a single Cu adatom on Cu(110) under 3% of biaxial tension was studied in r2SCAN+rVV10 (remark: not checked against measurements), where its adatom migration barrier for hopping in the most favourable direction equals 0.270 eV, its hopping diffusion barrier along the second easiest direction equals 1.287 eV and its surface exchange barrier equals 0.398 eV. a single Ru adatom on the Ta(110) surface whose outermost layer is one-quarter Cr was studied in RPBE (remark: not checked against measurements; the added element's arrangement is assumed), where its adatom migration barrier for hopping in the most favourable direction equals 1.053 eV and its surface exchange barrier equals 1.048 eV. a lone Ir ad-atom on Co(0001) was studied in r2SCAN+rVV10 (remark: this method missed its lab check on barriers), where its adatom migration barrier for hopping in the most favourable direction equals 0.055 eV. Within r2SCAN+rVV10, a lone Ag ad-atom on Mo(110) (remark: this method missed its lab check on barriers) is found to have an adatom migration barrier for hopping in the most favourable direction of 0.185 eV. a single Mo adatom on W(110) with Ag in a quarter of its top layer was studied in RPBE (remark: not checked against measurements; the added element's arrangement is assumed), where its adatom migration barrier for hopping in the most favourable direction equals 1.897 eV and its surface exchange barrier equals 1.374 eV. Within RPBE, a single W adatom on one layer of pseudomorphic Al on Ru(0001) (remark: not checked against measurements; functionals disagree on its spin; the added element's arrangement is assumed) is found to have an adatom migration barrier for hopping in the most favourable direction of 0.262 eV. one adsorbed gold atom on a dimerized Si(100)-(2×1) surface whose dimer atoms each carry a single chlorine atom was studied in PBEsol (remark: the same calculation in r2SCAN+rVV10 missed its lab check on barriers; it lies within the top layers, so is no ordinary adatom), where its adatom migration barrier for hopping in the most favourable direction equals 0.293 eV and its hopping diffusion barrier along the second easiest direction equals 0.858 eV. one Rh adatom on Rh(111) with substitutional Cr at x = 0.25 in the first atomic layer was studied in RPBE (remark: not checked against measurements; the program warned about an electronic state; the added element's arrangement is assumed), where its adatom migration barrier for hopping in the most favourable direction equals 0.467 eV. Within PBEsol, a single Ru adatom on two layers of pseudomorphic Pt on Ir(111) (remark: not checked against measurements; the added element's arrangement is assumed) is found to have an adatom migration barrier for hopping in the most favourable direction of 0.182 eV.